Calculated properties

| crystal | space group | system | method | remark | result |
|---|---|---|---|---|---|
| quartz (silicon dioxide) | P3$_{2}$21 | vanadium dopant on a Si site, lowest-energy configuration for each charge state | r2SCAN | the supercell may bias an open shell's anisotropy; not checked against measurements | lowest eigenvalue of the elastic dipole tensor in charge state 0 (positive for lattice expansion) 0.6 eV; intermediate principal elastic dipole component, charge 0 (sign convention: positive = expansive) 1.0 eV; highest principal component of the elastic dipole tensor, P$_{max}$ (charge state 0, positive for expansion of the host) 5.5 eV |
| β-silicon nitride | P6$_{3}$/m | $\mathrm{Se_{N}}$ center, lowest-energy configuration for each charge state | HSE06 | a doubtful state; not checked against measurements | lowest principal value of the defect elastic dipole, q = -1, Fermi energy at the valence-band maximum (expansion positive) 10.0 eV; middle eigenvalue of the elastic dipole tensor, charge state -1, E$_{F}$ at the valence band maximum (positive for lattice expansion) 20.4 eV; largest eigenvalue of the defect force-dipole tensor at charge -1, with the Fermi level at the valence band edge (positive when the defect expands the lattice) 30.2 eV |
| InGaZnO$_{4}$ (IGZO) | P2/m | ($\mathrm{Ga_{Zn}}$–$\mathrm{Zn_{Ga}}$) defect complex, no cation disorder, lowest-energy defect geometry at each charge | HSEsol | the supercell may bias an open shell's anisotropy; not checked against measurements | lowest principal value of the defect elastic dipole, q = +1, Fermi energy at the valence-band maximum (expansion positive) 0.2 eV; middle eigenvalue of the elastic dipole tensor, charge state +1, E$_{F}$ at the valence band maximum (positive for lattice expansion) 0.5 eV; largest eigenvalue of the defect force-dipole tensor at charge +1, with the Fermi level at the valence band edge (positive when the defect expands the lattice) 5.6 eV |
| diamond-cubic germanium | Fd$\bar{3}$m | ($\mathrm{As_{Ge}}$–$\mathrm{P_{Ge}}$) defect complex, lowest-energy configuration for each charge state | r2SCAN | - | lowest eigenvalue of the elastic dipole tensor in charge state 0 (positive for lattice expansion) -2.5 eV; intermediate principal elastic dipole component, charge 0 (sign convention: positive = expansive) -2.5 eV; highest principal component of the elastic dipole tensor, P$_{max}$ (charge state 0, positive for expansion of the host) 7.1 eV |
| zinc-blende GaP | F-43m | Ge on P's site, in its lowest form at each charge | HSE06 | not checked against measurements | lowest eigenvalue of the elastic dipole tensor in charge state 0 (positive for lattice expansion) -0.1 eV; intermediate principal elastic dipole component, charge 0 (sign convention: positive = expansive) 5.6 eV; highest principal component of the elastic dipole tensor, P$_{max}$ (charge state 0, positive for expansion of the host) 5.6 eV |
| wurtzite aluminum nitride | - | ($\mathrm{C_{N}}$–$\mathrm{V_{N}}$) defect complex, most stable configuration on the diffusion path | r2SCAN | a rival form or path lies close; not checked against measurements | lowest principal value of the defect elastic dipole, q = +2, Fermi energy at the valence-band maximum (expansion positive) 10.7 eV; middle eigenvalue of the elastic dipole tensor, charge state +2, E$_{F}$ at the valence band maximum (positive for lattice expansion) 11.1 eV; largest eigenvalue of the defect force-dipole tensor at charge +2, with the Fermi level at the valence band edge (positive when the defect expands the lattice) 22.8 eV |
| α-aluminium oxide | - | $\mathrm{Mn_{Al}}$ center, lowest-energy configuration for each charge state | DD-r2SCAN | the supercell may bias an open shell's anisotropy; not checked against measurements | lowest eigenvalue of the elastic dipole tensor in charge state 0 (positive for lattice expansion) 3.0 eV; intermediate principal elastic dipole component, charge 0 (sign convention: positive = expansive) 8.0 eV; highest principal component of the elastic dipole tensor, P$_{max}$ (charge state 0, positive for expansion of the host) 9.8 eV |
| wurtzite gallium(III) nitride | - | $\mathrm{S_{N}}$ center, lowest-energy configuration for each charge state | r2SCAN | not checked against measurements | lowest principal value of the defect elastic dipole, q = +1, Fermi energy at the valence-band maximum (expansion positive) 14.3 eV; middle eigenvalue of the elastic dipole tensor, charge state +1, E$_{F}$ at the valence band maximum (positive for lattice expansion) 16.7 eV; largest eigenvalue of the defect force-dipole tensor at charge +1, with the Fermi level at the valence band edge (positive when the defect expands the lattice) 16.7 eV |
| rutile GeO2 | P42/mnm | interstitial Mn, in the lowest form on its migration path | r2SCAN | the supercell may bias an open shell's anisotropy; not checked against measurements | lowest principal value of the defect elastic dipole, q = +3, Fermi energy at the valence-band maximum (expansion positive) 14.4 eV; middle eigenvalue of the elastic dipole tensor, charge state +3, E$_{F}$ at the valence band maximum (positive for lattice expansion) 27.6 eV; largest eigenvalue of the defect force-dipole tensor at charge +3, with the Fermi level at the valence band edge (positive when the defect expands the lattice) 37.7 eV |
| 4H-SiC | P63mc | Mn on Si's site, in its lowest form at each charge | HSE06 | not checked against measurements | lowest principal value of the defect elastic dipole, q = -1, Fermi energy at the valence-band maximum (expansion positive) 4.3 eV; middle eigenvalue of the elastic dipole tensor, charge state -1, E$_{F}$ at the valence band maximum (positive for lattice expansion) 9.3 eV; largest eigenvalue of the defect force-dipole tensor at charge -1, with the Fermi level at the valence band edge (positive when the defect expands the lattice) 9.3 eV |
| cubic gallium(III) arsenide | - | $\mathrm{V_{As}}$ center, lowest-energy configuration for each charge state | HSE06 | - | lowest principal value of the defect elastic dipole, q = -1, Fermi energy at the valence-band maximum (expansion positive) -16.4 eV; middle eigenvalue of the elastic dipole tensor, charge state -1, E$_{F}$ at the valence band maximum (positive for lattice expansion) -16.4 eV; largest eigenvalue of the defect force-dipole tensor at charge -1, with the Fermi level at the valence band edge (positive when the defect expands the lattice) -2.0 eV |
| rutile SnO2 | P42/mnm | Cu on Sn's site, in its lowest form at each charge | r2SCAN | the spin is unsure; the supercell may bias an open shell's anisotropy; not checked against measurements | lowest eigenvalue of the elastic dipole tensor in charge state 0 (positive for lattice expansion) -8.1 eV; intermediate principal elastic dipole component, charge 0 (sign convention: positive = expansive) -5.6 eV; highest principal component of the elastic dipole tensor, P$_{max}$ (charge state 0, positive for expansion of the host) -5.0 eV |
| monoclinic hafnium dioxide | - | $\mathrm{Br_{O}}$ center, lowest-energy configuration for each charge state | HSE06 | the supercell may bias an open shell's anisotropy; not checked against measurements | lowest eigenvalue of the elastic dipole tensor in charge state 0 (positive for lattice expansion) 5.0 eV; intermediate principal elastic dipole component, charge 0 (sign convention: positive = expansive) 11.0 eV; highest principal component of the elastic dipole tensor, P$_{max}$ (charge state 0, positive for expansion of the host) 27.1 eV |
| hcp cobalt | P6$_{3}$/mmc | $\mathrm{Nb_{Co}}$ center | PBEsol | the same calculation in RPBE missed its lab check | lowest principal elastic dipole moment (positive sign: defect expands the lattice) 8.1 eV; median of the three elastic dipole tensor eigenvalues (positive when the crystal tends to expand) 8.4 eV; largest eigenvalue of the defect force-dipole tensor (positive when the defect expands the lattice) 8.4 eV |
| ordered Hf$_{0.5}$Zr$_{0.5}$O$_{2}$ | Pc | $\mathrm{O_{i}}$ center, ordered phase of the alloy, minimum-energy defect configuration at each q | HSE06 | not checked against measurements | lowest eigenvalue of the elastic dipole tensor in charge state 0 (positive for lattice expansion) 1.1 eV; intermediate principal elastic dipole component, charge 0 (sign convention: positive = expansive) 9.2 eV; highest principal component of the elastic dipole tensor, P$_{max}$ (charge state 0, positive for expansion of the host) 15.8 eV |
| cubic calcium fluoride | - | $\mathrm{O_{F}}$ center, lowest-energy configuration for each charge state | DD-r2SCAN | the supercell may bias an open shell's anisotropy; not checked against measurements | lowest eigenvalue of the elastic dipole tensor in charge state 0 (positive for lattice expansion) -1.3 eV; intermediate principal elastic dipole component, charge 0 (sign convention: positive = expansive) 2.8 eV; highest principal component of the elastic dipole tensor, P$_{max}$ (charge state 0, positive for expansion of the host) 2.8 eV |